Computed values

| Compound | Symmetry | Case | Theory | Remark | Result |
|---|---|---|---|---|---|
| third transition state in the aqueous cleavage of the Hf-O bond of HfF3-OSi(OH)3 (a cluster model of a silicate of Hf) by H3PO4 | - | 3 further explicit waters, etchant at 1 mol/L, a path on which the metal first binds the new group; at this point: H transfer | ωB97M-V/SMD//B3LYP-D4 | - | Wiberg index of the scissile Hf–O bond to the leaving group 0.39; IAO atomic charge at the Hf centre 1.88 e; leaving O atom charge (IAO) -0.92 e |
| otherwise uncovered Si(001)-2×1 surface, one C atom buried just below the reacting site | - | reaction PH2* → PH* + H* (decomposition of an adsorbed fragment; the group's H moves to a surface Si atom that is three or more bonds from its site, and its P atom bonds to a surface Si atom that is two bonds from its site) at the two atoms of one dimer (Si-PH2 and Si-H), in-plane supercell area 2.36 nm² | r2SCAN+rVV10 | - | zero-point correction to the activation barrier (from an intermediate) -0.11 eV |
| clean (100) surface of TiN | - | tricarbonyl(trimethylenemethane)ruthenium adsorbed on a full inhibitor layer of butyltrihydroxysilane (bound by Si(nBu)(OH)3 → SiC4H11O3* + ½ H2; 5.6 per nm²), less one molecule per cell,, surface cell area 1.78 nm², p = 10 Pa | transition-state theory on rev-vdW-DF2//r2SCAN+rVV10 | not checked against measurements; with estimated vibrations | common logarithm of the fraction of sites occupied by the intact molecule at equilibrium at 250 °C, disregarding reactions -9.1 |
| fluorinated monoclinic HfO$_2$($\bar{1}$11) surface at a F coverage of 18.3 nm⁻² | - | reaction Hf(NH2)* + F* + NH3(g) → Hf(NH2)2* + HF(g) at a top Hf atom (originally bonded to already come out onto the surface, 6.3 Å from its site, and has 6 F), 1.31 nm² supercell with the surface rebuilt | RPBE//r2SCAN+rVV10 | not checked against measurements; the surface has many rebuilt forms, and lower ones may exist; the surface is metastable, as it has a lower form | reaction energy of the ligand's uptake 1.93 eV |
| HF-mediated Sn–O bond scission in aqueous Sn(OH)$_3$-OSn(OH)$_2$CH$_3$ (a molecular model of a tin-oxo photoresist) | - | 3 additional explicit water molecules, 1 M etchant, pathway in which the metal first binds the incoming group | ωB97M-V/SMD//B3LYP-D4 | this method missed its lab check; rough, as its top isn't a saddle; the metal has fewer neighbors than in many solids, so may react far more easily than its film; the metal may hold too few waters; ωB97M-V's barriers on metals are below measured ones; forms with a further bridge, which can be much lower, were left out | ΔE‡_elec(gas) contribution to ΔG‡ (25 °C) -3.7 kJ mol⁻¹; implicit solvation contribution to the free energy barrier at 25 °C 51.5 kJ mol⁻¹; zero-point correction to the Gibbs free energy barrier at 25 °C -5.1 kJ mol⁻¹; thermal enthalpy contribution to ΔG‡ at 25 °C 2.3 kJ mol⁻¹; -TΔS term in the Gibbs free energy barrier at 25 °C -6.8 kJ mol⁻¹ |
| Si(OH)$_3$-NH$_2$ + H2O reaction in aqueous solution (Si–N cleavage, silicon nitride cluster model) | - | microsolvated by 2 additional waters, in pure water, associative channel | PBE0-D3(BJ)/SMD//B3LYP-D4 | this method missed its lab check; ωB97M-V's Si-N barriers are far below those from measured etch rates | ΔG‡ at 25 °C (maximum rise in G from the reactants or any prior minimum) 50.0 kJ mol⁻¹; log10 k (Eyring, per bond, k in s⁻¹, 25 °C, pure water) 4.0 |
| gaseous V(SiH3)(OH)Cl3 | - | - | ωB97X-D3(BJ) | a species has a lower, rearranged form | electric dipole moment 2.41 D |
| Si–O bond scission in Si(CH$_3$)(OH)$_2$-OSi(OH)$_3$, a molecular model of low-k organosilicate glass, via acidic hydrolysis with H$_3$O⁺ in water | - | 1 M etchant, 3 more waters treated explicitly, associative channel | LC-ωPBE-D3(BJ)/SMD//B3LYP-D4 | this method missed its lab check; probably too high, as the hydronium must stay beside the bond | ΔG‡ at 25 °C (maximum rise in G from the reactants or any prior minimum) 102.7 kJ mol⁻¹; log10 k (Eyring, per bond, k in s⁻¹, 25 °C, 1 M etchant) -5.2 |
| Si_Hf + V_O complex at the (010)-plane 180° domain wall in Pca2₁ orthorhombic Hf$_{0.5}$Zr$_{0.5}$O$_2$ | - | sign change of the tetragonal order parameter at a locally Pbca wall, polar sheets in register, layer-by-layer cation order along c, charge 0 defect at (x, y, z) = (0, 0, 0) and (0.25, -0.25, -0.25) of the nonpolar parent cell, 3-fold O site, one such defect every 53 Å² of wall, O crosses the metal plane during wall migration | r2SCAN+rVV10 | not checked against measurements | total barrier to moving the same area of domain wall with no defect present 0.743 eV |
| β-Ga2O3 | C2/m | vacancy of O next to a vacancy of O, charge 0, on the O site with 3 Ga at 1.84 to 1.94 Å, atom: Ga with 5 O at 1.89 to 2.03 Å, 2.1 Å from the defect | r2SCAN ΔSCF | such values missed their lab check, which had only other elements | Ga 2p core-level shift relative to the same site in the perfect crystal 0.15 eV; Ga 2p core-level shift with respect to the site-averaged pristine bulk value 0.11 eV; Ga 2p BE shift due to initial-state effects, relative to the same lattice site in the pristine bulk 0.38 eV; final-state contribution to the Ga 2p core-level shift relative to the same site in the perfect crystal -0.23 eV |
| Rh | Fm-3m | under a constant hydrostatic pressure of 8 GPa, in tension along [111], other stresses relaxed, stress and strain counted from the hydrostatic state | RPBE | not checked against measurements; in r2SCAN an instability sets in before the peak | ideal tensile strength (first maximum of the true stress) 41.6 GPa; ε$_{eng}$ at peak tensile stress 22.5 % |
| Ti in place of one Sc atom in the top plane of the Sc-terminated ScSi(010) surface | - | axes c < a < b | BEEF-vdW on rescaled rev-vdW-DF2 geometries | the same calculation in rev-vdW-DF2 missed its lab check on pure metals | E$_f$(Ti_Sc) with respect to solid Ti and Sc 0.75 eV; impurity segregation energy, E(this site) − E(same site type 4.8 Å deep) 0.34 eV |
| F⁺ fragment ion production via e⁻ + CFCl → CCl + F⁺ + 2e⁻ in the gas phase | - | - | CCSD(T)//ωB97X-D3(BJ) | - | 0 K thermochemical limit for the reaction 22.23 eV |
| amorphous In-Ga-Zn oxide (In:Ga:Zn = 1:3:2) | - | O atom (bonded to 1 In, 1 Ga and 2 Zn; 2.60 Å from the defect) at an O vacancy holding two H (charge +2; as one H on metal and a hydroxyl; the missing O was bonded to 1 Ga and 3 Zn; nearest metals Ga at 1.7 Å, Zn at 2.1 Å, Zn at 2.2 Å, Zn at 2.7 Å and Ga at 3.0 Å) | LAK on r2SCAN geometries | such values missed their lab check; a learned potential made the glass; includes a lasting rearrangement of the glass | C_Q(¹⁷O) -3.62 MHz |
| gas-phase reaction SeHF → Se + HF | - | - | PBE0-D3(BJ) | - | magnitude of the imaginary frequency at the transition state 1432 cm-1; interatomic distance between selenium and hydrogen in the transition state, for the bond that breaks 1.604 Å; interatomic distance between selenium and fluorine in the transition state, for the bond that breaks 2.063 Å; R$_{TS}$(F-H) for bond formation 1.239 Å |
| Ir(111) surface with a 1/4 ML (2×2) oxygen overlayer in fcc hollow sites | - | surface O atom (bonded to H, and to P of the adsorbate; 1.8 Å above the adsorbate-free surface's top heavy atom) beside reacted PH3 (split into HP (on Ir and O), OH (with O from the slab, with no bond to the surface) and H (on Ir)), 0.98 nm⁻² coverage | r2SCAN+rVV10 | other products may be lower | interatomic distance between bonded O and H atoms 0.97 Å; O(surface)-P(adsorbate) bond distance 1.61 Å |
| gaseous GeH2(OMe)2 | - | name: dimethoxygermane | B2GP-PLYP-D3(BJ)//ωB97X-D3(BJ) | not checked against measurements; the ion is at best metastable | adiabatic electron affinity -0.50 eV; VDE of the anion 1.62 eV |
| Si(110), with one H on each top Si atom | - | reaction GeH4 → GeH3* + H* (opening one of the surface's Si-Si bonds), 1.25 nm² cell | ωB97M-V//r2SCAN+rVV10 | not checked against measurements | reaction energy from the separated reactants to the adsorbed products 0.63 eV |
| Si$_{22}$C$_{22}$O$_{33}$H$_{66}$ supercell representing low-k OSG (SiCOH) with one terminal methyl per Si | - | one CO2 molecule, at one supercell's bottleneck, with a closest O–H contact of 2.40 Å and its centre 2.23 Å from the nearest atom of the empty host | r2SCAN+rVV10 | the glass is a bond-switching model; one of the path's saddles is unconfirmed, so the barrier may be too low | hopping distance for the barrier crossing 2.7 Å; greatest start-to-end displacement of an atom of the glass matrix in the activated hop 1.0 Å; saddle-point energy of that single hop relative to its higher-energy endpoint (lower-precision settings) 0.02 eV; hopping barrier for that one jump from its deeper minimum, using coarser settings 0.20 eV |
| α-Al$_2$O$_3$ | - | Hf dopant on an Al site (Hf$_{\mathrm{Al}}$), +1 charge state, 1 × 10²⁰ defects per cm³, at 300 K within the relaxation time approximation, excluding scattering by free carriers | r2SCAN + T-matrix and Boltzmann transport | this method missed its lab check on dopants that give free carriers; the defect's scattering is probably a little low; may not be converged in the phonon mesh | phonon frequency at 50% cumulative lattice thermal conductivity 5.6 THz; phonon MFP at 50% thermal conductivity accumulation 27 nm |
| Ru | P6$_3$/mmc, no. 194 | sheared along [1$\bar{1}$00] on the (0001) plane with hydrostatic pressure held at 8 GPa, remaining stresses relaxed, stress and strain referenced to the hydrostatically compressed crystal | DFT-PBEsol | - | τ$_{true}$ at shear strain γ = 1.4% 3.08 GPa; τ$_{true}$ at shear strain γ = 3.5% 7.60 GPa; τ$_{true}$ at shear strain γ = 7% 14.4 GPa; τ$_{true}$ at shear strain γ = 10.5% 18.8 GPa; τ$_{true}$ at shear strain γ = 12.2% 19.9 GPa; τ$_{true}$ at shear strain γ = 14% 19.6 GPa |
| reaction Sc(Me-amd)Cp2(g) + 4 [Al(CH3)2Cl]2(g) → Al3Sc(s) + AlCp(g) + 4 Al(CH3)Cl2(g) + 17/5 CpH(g) + CH3NCCH2(g) + HCN(g) + 59/5 H2(g) | - | Me-amd: N,N'-dimethylacetamidinate | rev-vdW-DF2 | this method missed its lab check, putting depositions too far uphill | ΔE$_{elec}$ of reaction 18.92 eV; ΔG at 200 °C with each gas at 1 bar 6.38 eV; ΔG at 300 °C with each gas at 1 bar 4.28 eV; ΔG at 400 °C with each gas at 1 bar 2.18 eV |
| am-SiO$_2$ with a surface concentration of 4.1 Si-CH$_3$ moieties per nm² | - | surface O atom (bonded to Si, and to Zr of the adsorbate; 0.5 Å below the adsorbate-free surface's top heavy atom) beside reacted ZrCl4 (split into Cl3Zr (on O) and Cl (on Si)), 0.69 nm⁻² coverage | r2SCAN+rVV10 | one small patch, and a learned potential made the glass; other products may be lower | interatomic distance between bonded O and Si atoms 1.64 Å; O(surface)-Zr(adsorbate) bond distance 1.91 Å |
| Ba-doped SrZrO$_3$ perovskite (2 Ba replacing Sr per 8 f.u.) | - | one special quasirandom structure relaxed to zero stress, space group P21/m, pseudocubic a ≤ b ≤ c | DFT-PBEsol | the same calculation in PBEsol on the r2SCAN+rVV10 structure missed its lab check | ε$_∞$ along a 4.72; b-axis optical permittivity 4.74; optical dielectric constant along the c axis 4.77 |
| bare W(110) slab | - | reaction aniline → C6H6N* + H* (by C-H scission), in-plane cell area 1.13 nm² | r2SCAN+rVV10 | not checked against measurements | reaction energy from the separated reactants to the adsorbed products -3.82 eV |
| threefold-coordinated Si atom bonded to two Ge and one Si close to the interface between a HfO$_2$/SiO$_2$ bilayer and Si$_{0.75}$Ge$_{0.25}$(001) epitaxially strained to Si | - | 0.6 Å into the Si0.75Ge0.25 from interface 4, the lower (001) face of Si0.75Ge0.25 against SiO2, total charge 0, reaction: Si• + H2 → Si-H + H | DFT-HSE06 | one path at one site in one model; the released atom ends up bonded, not free; an end point may not be fully relaxed; more than one step, with one saddle converged; this method missed its lab check | relative energy of the transition state (zero: separated neutral dangling bond and H$_2$ gas molecule) 1.36 eV |
| gaseous Mo(NtBu)2Me | - | name: bis(tert-butylimido)(methyl)molybdenum | PBE0-D3(BJ)//ωB97X-D3(BJ) | not checked against measurements | vertical ionisation energy (VIE) 6.81 eV; adiabatic ionization potential 6.41 eV; VEA 0.69 eV |
| Pt | Fm$\bar{3}$m, no. 225 | self-supporting film (orientation (111), thickness 0.9 nm), number of atomic layers: 4, T: 300 K, transport axis: [10$\bar{1}$] | RPBE on rescaled PBEsol geometries | not checked against measurements | ballistic electrical conductance per unit transverse length 21.5 G₀/nm; ballistic conductance per unit area 1.81 ×10¹⁵ S/m²; Sharvin conductance per unit area relative to the bulk value 0.900; electrical conductivity normalized to the bulk value for the same constant relaxation time 0.790 |
| cyclo[CH(CH3)CH2CH2CH2CH2CH2] adsorbed on Mo(110) | - | - | optB88-vdW//rev-vdW-DF2 | the same calculation in rev-vdW-DF2 missed its lab check on binding energies | Gibbs adsorption energy within the harmonic approximation at 200 °C and 10 Pa 0.31 eV; Gibbs adsorption energy within the harmonic approximation at 300 °C and 10 Pa 0.56 eV; Gibbs adsorption energy within the harmonic approximation at 400 °C and 10 Pa 0.80 eV |
| electron-induced dipolar dissociation of gaseous GeF$_2$Cl into Cl⁻ and GeF$_2$⁺ | - | - | B2GP-PLYP-D3(BJ)//ωB97X-D3(BJ) | not checked against measurements | 0 K thermochemical limit for the reaction 9.59 eV |
| interstitial H in amorphous InGaZnO4 of low density (4.75 g/cm³) | - | 168-atom sample no. 8 | r2SCAN + transition-state theory | a learned potential made the glass; the activation energy is too high, to judge by measurements | defect diffusivity at 100 °C in charge state +1, as log10(D in cm²/s) -25.0; defect diffusivity at 200 °C in charge state +1, as log10(D in cm²/s) -20.1; defect diffusivity at 300 °C in charge state +1, as log10(D in cm²/s) -16.9; defect diffusivity at 400 °C in charge state +1, as log10(D in cm²/s) -14.7 |
| wz-Al$_{0.83}$Sc$_{0.17}$N with a cation-site Gd concentration of 12.5% | - | fully relaxed, single Al$_{34}$Sc$_8$Gd$_6$N$_{48}$ SQS, single domain | DFT-r2SCAN | not checked against measurements | C$_{11}$ 284 GPa; C$_{12}$ 141 GPa; C$_{13}$ 122 GPa; C$_{33}$ 237 GPa; C$_{44}$ 92 GPa |